optB88-vdW run on Si4GeC3 [P-43m] finished: ΔE_mix vs. F-43m SiGe and F-43m SiC = 419.2 meV per atom